DFT results

wurtzite aluminum nitride, defect pair of a substitutional Si impurity at the Al site and a substitutional Zr impurity at the Al site, charge state 0, C1 symmetry by RPBE at r2SCAN's lattice -> length of the shortest Si–N bond at the defect center 1.712 Å